formula, space group, theory, cell volume per atom [Å^3/atom]
PtCuAgZn, P4mm, AM05, 14.0
NaLi2Bi, Immm, SevenNet-0 (machine-learned potential), 21.6